First-principles data

crystal; space group; system; method; average nearest-neighbor distance [Å]; film thickness (nucleus to nucleus) [Å]; minimum atomic pair distance r_min [Å]
manganese(II) tungstate (MnWO4); P2/c, no. 13; (001) slab, 5.0 Å film; PBEsol; 1.821; 4.275; 1.787